Calculated properties

- MgCdZn2Sn2O8 (space group C2/m): PBEsol (remark: doubtful) harmonic average of the effective mass of holes over crystal directions 1.470 m_e
- GeZrO4 (space group P4/nbm): PBE (remark: doubtful) harmonic average of the effective mass of holes over crystal directions 2.202 m_e
- Sn2Ge4Se3Te3 (space group Cm): r2SCAN harmonic average of the effective mass of holes over crystal directions 0.071 m_e
- In3Ga3Se4Te2 (space group Cm): PBE+D3(BJ) harmonic average of the effective mass of holes over crystal directions 0.133 m_e
- PbHfSi3O9 (space group P-6c2): r2SCAN harmonic average of the effective mass of holes over crystal directions 1.152 m_e
- BaPbCaWO6 (space group I-4): r2SCAN+rVV10 harmonic average of the effective mass of holes over crystal directions 1.368 m_e, frequency of the highest optical mode at Γ in the computed cell 828.1 1/cm
- BiSb3S3Te3 (space group Cm): PBE+D3(BJ) harmonic average of the effective mass of holes over crystal directions 0.419 m_e
- zirconium nitride chloride (ZrNCl) (space group R-3m), atomically thin sheet, number of layers: 2: LDA harmonic average of the effective mass of holes over crystal directions 1.332 m_e
- Zr2GeSi3N8 (space group C2/m): PBE (remark: doubtful) harmonic average of the effective mass of holes over crystal directions 0.725 m_e
- Cd2Zn2SeTe3 (space group Pmm2): LDA harmonic average of the effective mass of holes over crystal directions 0.091 m_e
- NaLiTa2O6 (space group R3): r2SCAN+D3(BJ) (remark: doubtful) harmonic average of the effective mass of holes over crystal directions 2.214 m_e
- Hf2SnS6 (space group C2/m): r2SCAN+D3(BJ) harmonic average of the effective mass of holes over crystal directions 0.933 m_e
- Au3AsS3 (space group R3c): LDA harmonic average of the effective mass of holes over crystal directions 0.766 m_e
- Mg4ZnO5 (space group Immm): PBEsol harmonic average of the effective mass of holes over crystal directions 2.150 m_e, GH 110.7 GPa, Hill-averaged Young's modulus 270.7 GPa, Hill-averaged Poisson ratio 0.223, polycrystalline longitudinal sound velocity 8.524 km s⁻¹
- barium orthostannate (Ba2SnO4) (space group Pbam): PBE harmonic average of the effective mass of holes over crystal directions 1.652 m_e, GH 35.16 GPa, Hill-averaged Young's modulus 93.18 GPa, frequency of the highest optical mode at Γ in the computed cell 542.3 1/cm, Hill-averaged Poisson ratio 0.325, polycrystalline longitudinal sound velocity 4.655 km s⁻¹
- SnCN2H5I2Br (space group Pm): GLLB-SC harmonic average of the effective mass of holes over crystal directions 0.092 m_e
- In3GaAl4P6As2 (space group Cm): PBEsol harmonic average of the effective mass of holes over crystal directions 0.218 m_e
- CdPbSSe (space group I-4m2): r2SCAN harmonic average of the effective mass of holes over crystal directions 0.284 m_e
- PtSnMoSe6 (space group R3), atomically thin sheet, 1 monolayer: rev-vdW-DF2 harmonic average of the effective mass of holes over crystal directions 0.511 m_e
- TiGe2O6 (space group C2): PBEsol (remark: doubtful) harmonic average of the effective mass of holes over crystal directions 4.059 m_e
- Zr4O4Te3S (space group R3): PBE harmonic average of the effective mass of holes over crystal directions 0.578 m_e, GH 38.36 GPa, Hill-averaged Young's modulus 103.2 GPa, frequency of the highest optical mode at Γ in the computed cell 444.3 1/cm, excess enthalpy over a mechanical mixture of P213 ZrOS and P213 ZrOTe 23.52 meV/atom, Hill-averaged Poisson ratio 0.345
- W2S3Se (space group Pm), atomically thin sheet, 1 monolayer: r2SCAN+D3(BJ) harmonic average of the effective mass of holes over crystal directions 0.406 m_e
- Cd2TiSnO6 (space group R3): LDA harmonic average of the effective mass of holes over crystal directions 1.169 m_e, GH 50.11 GPa, Hill-averaged Young's modulus 136.3 GPa, frequency of the highest optical mode at Γ in the computed cell 661.2 1/cm, excess enthalpy over a mechanical mixture of R-3 CdTiO3 and R-3 CdSnO3 28.56 meV/atom, Hill-averaged Poisson ratio 0.360
- Al4PSbAs2 (space group I-4): PBEsol harmonic average of the effective mass of holes over crystal directions 0.245 m_e, GH 37.47 GPa, Hill-averaged Young's modulus 95.36 GPa, frequency of the highest optical mode at Γ in the computed cell 390.2 1/cm, excess enthalpy over a mechanical mixture of I-42m Al4PAs3 and I-42m Al4PSb3 17.81 meV/atom, Hill-averaged Poisson ratio 0.273
- 1T-tin diselenide (space group P-3m1), atomically thin sheet, 1 monolayer: PBE+D3(BJ) harmonic average of the effective mass of holes over crystal directions 0.375 m_e
- Sb2SSeTe (space group R3m): r2SCAN+D3(BJ) (remark: doubtful) harmonic average of the effective mass of holes over crystal directions 0.296 m_e
- In4AlPAs4 (space group Imm2): r2SCAN harmonic average of the effective mass of holes over crystal directions 0.341 m_e
- Cs2PdF6 (space group Fm-3m): LDA (remark: doubtful) harmonic average of the effective mass of holes over crystal directions 5.313 m_e
- Na8TeSeO10 (space group P1): PBE (remark: doubtful) harmonic average of the effective mass of holes over crystal directions 8.486 m_e
- Cd4S2TeSe (space group Pm): PBEsol (remark: doubtful) harmonic average of the effective mass of holes over crystal directions 0.158 m_e
- SnBiSbTe4 (space group R3m): r2SCAN+rVV10 harmonic average of the effective mass of holes over crystal directions 0.065 m_e
- thallium(I) fluoride-I, atomically thin sheet, number of layers: 2: LDA harmonic average of the effective mass of holes over crystal directions 1.150 m_e